Simulation summary

[r2SCAN on r2SCAN+rVV10 geometries] OH-terminated amorphous InGaZnO4 (6.9 OH nm⁻²), reacted SiH(NMe2)3 (split into C6H18N3Si (on O) and H (on Ga)), surface coverage 0.86 nm⁻² (remark: one small patch, and a learned potential made the glass; the surface is metastable, as it has a lower form; other products may be lower): adsorption-induced vacuum level shift ΔE_vac (relative to the surface without adsorbate) = -0.52 eV
[HSE06 hybrid DFT] alpha-quartz silicon(IV) oxide, Si-site B next to a Cu interstitial (B_Si–Cu_i), lowest-energy structure taken separately for each charge (remark: the supercell may bias an open shell's anisotropy; not checked against measurements): lowest principal value of the defect elastic dipole, q = +1, Fermi energy at the valence-band maximum (expansion positive) = -5.5 eV, median eigenvalue of Pij for q = +1 and EF = Ev (positive = lattice expansion) = -3.2 eV, largest elastic dipole eigenvalue at charge +1, Fermi energy at the valence-band maximum (positive if the lattice expands) = 1.6 eV